{"formula": "CsTcF6", "sg": "Fm-3m, No. 225", "xc": "MS1", "calculated band gap [eV]": 0.00}
{"formula": "Li2ZnPbO4", "sg": "I-42m, No. 121", "xc": "r2SCAN meta-GGA", "formation energy [eV per atom]": -1.61}